DFT results

- alpha-Al2O3, Ru atom occupying an Al lattice site, q = +2, S = 3/2, approximately C3 symmetry: PBEsol on HSE06 geometries total aluminum spin population 0.07 electrons, total oxygen spin population 1.07 electrons, total ruthenium spin population 1.85 electrons
- wurtzite AlN (P63mc), Ti on Al's site next to Zr on Al's site, charge 0, spin 1, about Cs symmetry: r²SCAN on HSE06 geometries (remark: the ground state is unsure) total aluminum spin population 0.18 electrons, total nitrogen spin population 0.35 electrons, total titanium spin population 1.03 electrons, total zirconium spin population 0.43 electrons